GGA-PBEsol gives SnMgPb₂S₄ [Pmm2] a volume of 23.3 Å³/atom.